Crystal & System & Method & Remark & Energy of the transition state relative to the neutral passivated site alone and a hole at the valence edge of GaAs [eV] \\
\hline
near-interface As dangling bond with two As-Ga back bonds in Al$_{2}$O$_{3}$/As-terminated GaAs(001) & 0.7 Å into the GaAs from interface 1, the upper As-terminated (001) face of GaAs against Al2O3, total charge +1, reaction: As-H → bare As + H in a nearby bond & DFT (r2SCAN) & one path at one site in one model; a route with other bond changes is lower; the bonds that change differ from those named; not checked against measurements & 1.8 \\